Calculated properties

When the reaction Ru(EtCp)2 → C14H17Ru* + H* (by C-H scission; Ru(EtCp)2 = bis(ethylcyclopentadienyl)ruthenium) at a full inhibitor layer of benzotriazole (bound by benzotriazole → C6H5N3*; 1.9 per nm²), less one molecule per cell, on clean Ru(0001) (10 Pa gas pressure, 1.57 nm² cell) is calculated with transition-state theory on r2SCAN+rVV10 (remark: not checked against measurements; with estimated vibrations), the activation energy for reaction out of the adsorbed state from the Arrhenius equation at 250 °C is 0.09 eV, the log10(ν / s⁻¹) of the reaction out of the adsorbed state at 250 °C is 13.1, the lg(k/s⁻¹) for the reaction starting from the adsorbed state, 250 °C is 12.2, the log10 k_r (reverse reaction, k_r in s⁻¹) at 250 °C is 6.2 and the log10 of the reactive sticking probability at 250 °C is 0.0.
We ran PBE0-D3(BJ)//ωB97X-D3(BJ) on the gas-phase dissociative electron attachment e⁻ + MoO(OH) → Mo(OH)⁻ + O (remark: not checked against measurements) and found that its 0 K thermochemical limit for the reaction is 5.89 eV.
When the reaction O-H* + AlMe2Cl → O-AlMeCl* + CH4 (first ligand exchange) on hydroxylated monoclinic HfO2(-111), with 2.3 terminal OH and 2.3 bridging OH per nm² (1.31 nm² cell) is calculated with HSE06-D3(BJ)//r2SCAN+rVV10 (remark: r2SCAN+rVV10 missed its lab check on barriers), the activation energy from the adsorbed state is 0.69 eV, the saddle-point energy relative to the reactant asymptote is -2.02 eV and the ΔE‡_rev (adsorbed products → TS) is 1.69 eV.
When the reaction HCl* → Cl* + H* on Si-terminated TiSi(210) (axes b < c < a) is calculated with harmonic transition-state theory on RPBE//rev-vdW-DF2 (remark: the saddle is mainly another motion than the bond's breaking), the log10 of the forward rate constant in s⁻¹ at 200 °C is 12.9, the log10 of the forward rate constant in s⁻¹ at 300 °C is 12.9, the log10 of the forward rate constant in s⁻¹ at 400 °C is 12.9, the log10 of the reverse rate constant in s⁻¹ at 300 °C, per site at unit coverages is 3.7 and the log10 of the reactive sticking coefficient at 300 °C is -1.3.
When Ti_Ta in a-TaC (averaged over sites) is calculated with r2SCAN (remark: a learned potential made the glass), the Bader charge of Ti is 1.53 e, the Bader volume of Ti is 9.9 Å^3, the local magnetic moment of Ti is 0.0 μB and the nearest-neighbor distance of Ti is 2.15 angstrom.
We ran RPBE on rescaled r2SCAN geometries on a freestanding NW (wire axis ∥ [2-1-10], D = 0.63 nm) of osmium (Os) (space group P63/mmc) (6 atoms per unit cell, T = 300 K, transport along the wire axis) (remark: not checked against measurements) and found that its ballistic conductance for a Fermi level shift of -0.2 eV is 6.52 G₀, its ballistic conductance for a Fermi level shift of -0.1 eV is 5.97 G₀, its ballistic conductance for a Fermi level shift of +0.1 eV is 5.55 G₀ and its ballistic conductance for a Fermi level shift of +0.2 eV is 5.13 G₀.
We ran LAK on r2SCAN geometries on a Zn atom (bonded to 4 O at 1.92 to 2.04 Å) in amorphous InGaZnO4 of low density (4.75 g/cm³) (defect-free, quenched sample 5) (remark: such values missed their lab check; a learned potential made the glass) and found that its ⁶⁷Zn quadrupolar coupling constant C_Q is 30.7 MHz.
We ran LDA on Sc-substituted polar orthorhombic ZrO2 with Sc on 6.25% of cation sites and 1.56% of the O sites vacant to compensate it (0% biaxially strained (001) film, disorder represented by a single Zr30Sc2O63 SQS, concerted polarization flip, polar and spacer layers exchanging roles) (remark: the same calculation in r2SCAN+rVV10 missed its lab check; real films switch at far lower fields) and found that its intrinsic coercive field from the maximum slope of the switching path, forward is 7.9 MV/cm and its E_c,int from the path's maximum slope, backward direction is 6.5 MV/cm.
When the Au_Cd defect in zinc-blende cadmium telluride (space group F-43m) is calculated with r2SCAN+rVV10, the number of unpaired spins in charge state 0 is 1 and the number of unpaired spins in charge state -1 is 0.0.
We ran transition-state theory on ωB97M-V//r2SCAN+rVV10 on the reaction Hf(NMe2)4 → HfC8H24N4(H2)* (in which the surface's O-H bond parts, with what it took from the surface in brackets; Hf(NMe2)4 = tetrakis(dimethylamido)hafnium) at a full inhibitor layer of trimethoxy(propyl)silane (bound by Si(nPr)(OMe)3 + H* → SiC5H13O2* + CH4O; 1.6 per nm²) on amorphous Ta2O5 with 4.7 OH per nm² (1.27 nm² cell, gas at 10 Pa) (remark: not checked against measurements; from a constrained structure, not a true saddle; one patch of a glass that a learned potential made; the product can fall back, so it assumes a further step that takes 1 s; the slab has a lower form; the top may be a constrained point on the way into the layer; with estimated vibrations) and found that its log10 of the net turnover frequency in s⁻¹ at 150 °C, neglecting competing reactions is -8.2, its log10 of the net turnover frequency in s⁻¹ at 250 °C, neglecting competing reactions is -10.4 and its log10 of the net turnover frequency in s⁻¹ at 350 °C, neglecting competing reactions is -11.9.
We ran harmonic transition-state theory on r2SCAN+rVV10//rev-vdW-DF2 on the decomposition of chemisorbed or physisorbed AlH3 to surface-bound AlH2 and H on Al/Ni-terminated NiAl(110) (remark: the same calculation in rev-vdW-DF2 missed its lab check on barriers) and found that its log10 of the forward rate constant in s⁻¹ at 200 °C is 13.0, its log10 of the forward rate constant in s⁻¹ at 300 °C is 13.1, its log10 of the forward rate constant in s⁻¹ at 400 °C is 13.1, its log10 of the reverse rate constant in s⁻¹ at 300 °C, per site at unit coverages is 9.9 and its log10 of the reactive sticking coefficient at 300 °C is 0.0.
We ran PBEsol (partly with r2SCAN force constants) + T-matrix and Boltzmann transport on W on B's site in BN (space group F-43m) (neutral, 1 unpaired electron, 1e20 defects/cm³) (remark: the same calculation in r2SCAN missed its lab check; leaves out scattering by the defect's spin or reorientation; from a small supercell, whose images affect the defect strongly; the force constants are rough; sensitive to a small gap between the defect's levels) and found that its phonon thermal conductivity at 300 K with the defect's mass mismatch but unchanged force constants is 324 W m⁻¹ K⁻¹ and its κ_lat at 300 K with the defect modeled as a pure force-constant perturbation is 343 W m⁻¹ K⁻¹.
When D022 Al3Hf (D0_22 phase, single-crystalline, specularity parameter p = 0, average over crystal orientations) is calculated with RPBE + a Boltzmann size-effect model (remark: not checked against measurements; its bulk resistivity comes from a calculation that missed its lab check), the film resistivity ρ at t = 5 nm, T = 295 K is 24.7 uOhm cm, the film resistivity ρ at t = 10 nm, T = 295 K is 17.9 uOhm cm, the film resistivity ρ at t = 20 nm, T = 295 K is 14.2 uOhm cm and the film resistivity ρ at t = 50 nm, T = 295 K is 11.9 uOhm cm.
We ran r2SCAN+rVV10 on r2SCAN geometries on an Mo atom dissolved interstitially in amorphous HfAl2O5 (charge state +3, E_F at midgap, averaged over the lowest-energy site of each cell) (remark: not checked against measurements; a learned potential made the glass; the glass settled further in some cells) and found that its heat of solution relative to bulk Mo is 1.81 eV and its solution energy referenced to the isolated Mo atom is -4.18 eV.
We ran r2SCAN with spin–orbit coupling + Boltzmann transport with a constant relaxation time on Tl-1212 TlSr2CaCu2O7 (r2SCAN lattice parameters and atomic positions) (remark: the same calculation in r2SCAN missed its lab check on Hall coefficients for a constant mean free path; a component's sign depends on the scattering that is assumed; so anisotropic that a polycrystal's value can lie far from the mean) and found that its weak-field ordinary Hall coefficient at 295 K with the magnetic field along the a axis is -19.5 ×10⁻¹⁰ m³/C, its ordinary part of the weak-field Hall coefficient at 295 K for H//c (R_H < 0 if electron-like) is 2.93 ×10⁻¹⁰ m³/C and its directionally averaged low-field Hall coefficient R_0 at T = 295 K is -12.0 ×10⁻¹⁰ m³/C.
We ran r2SCAN on the 18 Ga atoms in amorphous In-Ga-Zn oxide (In:Ga:Zn = 1:1:2) (defect-free, quenched sample 6) (remark: not checked against measurements; a learned potential made the glass) and found that its SD over atoms of the Ga 1s chemical shift (initial state) is 0.32 eV, its minimum initial-state Ga 1s binding energy shift relative to the mean is -0.49 eV and its highest Ga 1s binding energy shift from the atoms' average in the initial-state approximation is 0.80 eV.
We ran HSE06 on the H_i-Pt_Si complex in diamond cubic silicon (space group Fd-3m) (charge 0, spin 1/2, about Cs symmetry, nucleus: Si with 3 Si at 2.35 to 2.37 Å and 1 Pt at 2.38 Å, 2.38 Å from the atom with the most spin) (remark: the isotropic part lacks core polarization) and found that its ²⁹Si Fermi contact term is 18.9 MHz and its anisotropic ²⁹Si hyperfine constant b (A∥ = a + 2b) is -0.41 MHz.
We ran LDA on wurtzite AlN with Zn on 25% of the cation sites and Ti on 25% of the cation sites (stress-free, one quasi-random Al24Zn12Ti12N48 cell) (remark: not checked against measurements) and found that its cell length a is 3.166 angstrom and its lattice parameter c is 5.013 angstrom.
We ran r2SCAN on an O atom (bonded to 1 In, 1 Ga and 2 Zn at 1.85 to 2.19 Å) in amorphous In-Ga-Zn-O (In:Ga:Zn = 2:2:1) (quenched, defect-free, sample ID 8) (remark: such values missed their lab check; a learned potential made the glass) and found that its oxygen-17 quadrupolar coupling C_Q is 3.01 MHz and its asymmetry parameter of the nuclear quadrupole interaction is 0.45.
When the formation of [WO2Cl(OH)(H2O)2] and H2O from [WO2(OH)2(H2O)2], Cl⁻ and H⁺ in aqueous solution is calculated with r2SCAN-D4/SMD//B3LYP-D4 with no outer waters and a literature proton hydration energy (remark: not checked against measurements, and ωB97M-V/SMD's mean absolute error on binding constants is 8.1 log units), the log10(K_eq) at T = 25 °C is 4.8.
We ran ωB97M-V//ωB97X-D3(BJ) on gaseous AsCl2(NHMe) (name: dichloro(methylamino)arsine) (remark: not checked against measurements; the ion is at best metastable) and found that its adiabatic ionisation potential (AIP) is 8.96 eV.
When the bcc Mo(110) / about 10 Å of melt-quenched Ta / bcc Mo(110) junction (most stable of 2 small samples, stacking sequence given bottom to top, close-packed rows aligned) is calculated with PBEsol + Landauer transport (remark: the same calculation in r2SCAN missed its lab check on sharp joins of pure metals; a learned potential made the glass; the film has at least partly crystallized), the resistance–area product (RA) is 1.28 fΩ m², the 1 − T̄ (T̄ = mean electron transmission probability) is 60.5 % and the Landauer conductance divided by cross-sectional area is 0.4727 ×10¹⁵ S/m².
We ran r2SCAN-D4//ωB97X-D3(BJ) on the reaction Te(NH2)2(g) + e⁻ → Te(NH2)⁻(g) + NH2(g) (remark: not checked against measurements) and found that its 0 K thermochemical limit for the reaction is 0.63 eV.
We ran r2SCAN-D4//PBE0-D3(BJ) on the gas-phase reaction Hf(NEt2)(OMe)3 → Hf(OMe)3 + NEt2 (remark: not checked against measurements) and found that its bond dissociation enthalpy at 298 K is 344.1 kJ mol⁻¹.
When an O atom (bonded to 3 Ga; 3.00 Å from the defect) at interstitial H (charge +1; as a hydroxyl; nearest metals Ga at 2.3 Å, Ga at 2.3 Å, Ga at 2.5 Å, Ga at 2.9 Å and In at 3.2 Å) in amorphous In-Ga mixed oxide with a molar In-to-Ga ratio of 1:1 is calculated with r2SCAN (remark: not checked against measurements; a learned potential made the glass; without the cell's charged background, about 0.2 eV higher per unit of positive charge; with the core hole its sign may differ), the O 1s binding energy shift in the initial-state approximation, relative to the O mean in the pristine film is 0.36 eV and the initial-state ΔBE(O 1s) vs. the same atom without the defect is 0.34 eV.
We ran transition-state theory on r2SCAN+rVV10 on tetrakis(dimethylamido)hafnium adsorbed on a full inhibitor layer of ethanol (bound by EtOH → C2H5O* + ½ H2; 4.7 per nm²) on clean Cu(111) (10 Pa gas pressure, 1.48 nm² cell) (remark: not checked against measurements; with estimated vibrations) and found that its log10 of the equilibrium fractional coverage by the intact molecule at 250 °C, ignoring reactions is -9.9.
When a (0001) slab in vacuum with 5 cation layers cleaved from bulk wurtzite AlN (space group P6_3mc) (bare, faces named by its polarization as cut) is calculated with r2SCAN on r2SCAN+rVV10 geometries (remark: not checked against measurements; the film left that phase as it relaxed, and what it became depends on the search), the surface excess energy per unit area relative to the parent crystal, averaged over both sides is 2.733 J/m2, the energy referenced to the bulk hexagonal wurtzite (P63mc) crystal is 568.5 meV per cation and the E_vac at the face with positive polarisation charge referenced to E_vac at the face with negative polarisation charge is -0.04 eV.
We ran r2SCAN+rVV10 on F2 adsorbed on the clean β-Ga2O3(010) surface (coverage 0.73 per nm², reacted: split into 2 × F (on Ga), 1 F-F bond opened) (remark: the program warned about an electronic state; the gap nearly closes, so it's sensitive to the cell and method; the surface is metastable, as it has a lower form) and found that its total Bader charge of the atoms originally in the adsorbate is -1.49 e, its VL shift upon adsorption is 0.60 eV and its absolute Hirshfeld spin moment of the adsorbate is 0.00 μB.
We ran r2SCAN with HSE06 band edges + a hydrogenic model with r2SCAN's band mass on the Li_i defect in magnesia (MgO) (space group Fm-3m) (best-case growth conditions for incorporation, μ_Li = -0.04 eV with the elemental standard state as zero) (remark: a lower state may be missing; not checked against measurements) and found that its formation energy in the 0 charge state with the Fermi level at the valence band maximum is 5.21 eV.
When an isolated neutral S–In atom pair (classical trajectories on the repulsive branch of the lowest potential curve found, at the stated c.m. energy) is calculated with scalar-relativistic CCSD(T) (remark: not checked against measurements), the MTCS at 100 eV is 4.00 Å², the MTCS at 300 eV is 2.43 Å² and the MTCS at 1000 eV is 1.29 Å².
When a Ga atom (with a share of the trapped electrons; neighbours O at 1.89, 1.90 and 1.95 Å; nearest metal In at 2.62 Å; 3.42 Å from the defect) at interstitial H (charge -1; as a hydroxyl; nearest metals Ga at 2.3 Å, Ga at 2.6 Å, Ga at 2.7 Å, In at 2.8 Å and Ga at 3.1 Å) in amorphous In-Ga mixed oxide with a molar In-to-Ga ratio of 1:2 is calculated with r2SCAN (remark: a learned potential made the glass; metals trap two of the electrons, and in HSE06 such forms are almost never as stable as charge +1; includes a lasting rearrangement of the glass), the additional s electron count in the atom's sphere compared with its defect-free value is 0.13.
When the aqueous equilibrium [Hg(H2O)6]²⁺ + C3H4N2 ⇌ [Hg(C3H4N2)(H2O)5]²⁺ + H2O (ligand, in any protonation state: pyrazole) is calculated with r2SCAN-D4/SMD//B3LYP-D4 with no outer waters (remark: the same calculation in ωB97M-V/SMD missed its lab check; the method's mean absolute error on like measurements is 8.8 log units), the decadic logarithm of the complexation constant at 25 °C is 4.8.